{"formula": "NaMgCdAlTe4", "sg": "I-4", "xc": "r2SCAN with the gap of HSE06, with independent particles", "optical constant k of the film at 248 nm": 1.53, "real part of the film's complex refractive index at 248 nm": 2.84}
{"formula": "sulvanite-type copper tantalum telluride", "xc": "r2SCAN with the gap of HSE06, with independent particles", "optical constant k of the film at 248 nm": 1.39, "real part of the film's complex refractive index at 248 nm": 2.46}